First-principles data

When Al2AsSb (space group P4/nmm) is calculated with PET-OMat-S (machine-learned potential) (remark: doubtful: the cell is unstable against strain in DFT), the elastic stiffness constant C44 is 13.38 GPa, the Poisson's ratio from the Hill-averaged bulk and shear moduli is 0.377, the polycrystalline P-wave velocity is 3.158 km s⁻¹, the aggregate shear-wave velocity V_S is 1.401 km s⁻¹ and the θ_D from the mean sound velocity is 169.7 K.

We ran PET-OMat-S (machine-learned potential) on Sr2Ni3P4 (space group P-4m2) and found that its elastic stiffness constant C44 is 73.91 GPa, its Poisson's ratio from the Hill-averaged bulk and shear moduli is 0.231, its polycrystalline P-wave velocity is 5.836 km s⁻¹, its aggregate shear-wave velocity V_S is 3.450 km s⁻¹ and its θ_D from the mean sound velocity is 444.4 K.

When RhCoAl2 (space group Fm-3m) is calculated with r²SCAN, the elastic stiffness constant C44 is 133.5 GPa, the Poisson's ratio from the Hill-averaged bulk and shear moduli is 0.273, the polycrystalline P-wave velocity is 6.955 km s⁻¹, the aggregate shear-wave velocity V_S is 3.890 km s⁻¹ and the θ_D from the mean sound velocity is 558.4 K.

We ran MACE-MPA-0 (machine-learned potential) on In2PSb (space group R3m) and found that its elastic stiffness constant C44 is 15.99 GPa, its Poisson's ratio from the Hill-averaged bulk and shear moduli is 0.331, its Vickers hardness H_V from an empirical formula is 2.759 GPa, its polycrystalline P-wave velocity is 3.770 km s⁻¹, its aggregate shear-wave velocity V_S is 1.895 km s⁻¹ and its θ_D from the mean sound velocity is 201.0 K.

When Sr2RuN2 (space group I4/mmm) is calculated with LDA, the elastic stiffness constant C44 is 33.21 GPa, the Poisson's ratio from the Hill-averaged bulk and shear moduli is 0.312, the polycrystalline P-wave velocity is 4.869 km s⁻¹, the aggregate shear-wave velocity V_S is 2.542 km s⁻¹ and the θ_D from the mean sound velocity is 323.3 K.

We ran PET-OMAD-S+D3(BJ) (machine-learned potential) on BaTeWO6 (space group P3) and found that its elastic stiffness constant C44 is 32.15 GPa, its Poisson's ratio from the Hill-averaged bulk and shear moduli is 0.287, its polycrystalline P-wave velocity is 3.703 km s⁻¹, its aggregate shear-wave velocity V_S is 2.026 km s⁻¹ and its θ_D from the mean sound velocity is 269.3 K.

When BaAg2PtAu (space group I4mm) is calculated with MACE-MPA-0 (machine-learned potential), the elastic stiffness constant C44 is 20.22 GPa, the Poisson's ratio from the Hill-averaged bulk and shear moduli is 0.358, the polycrystalline P-wave velocity is 2.859 km s⁻¹, the aggregate shear-wave velocity V_S is 1.343 km s⁻¹ and the θ_D from the mean sound velocity is 155.5 K.

When W4V2CN5 (space group P3m1) is calculated with PET-OMAD-S (machine-learned potential), the elastic stiffness constant C44 is 188.5 GPa, the Poisson's ratio from the Hill-averaged bulk and shear moduli is 0.278, the polycrystalline P-wave velocity is 6.615 km s⁻¹, the aggregate shear-wave velocity V_S is 3.669 km s⁻¹ and the θ_D from the mean sound velocity is 574.1 K.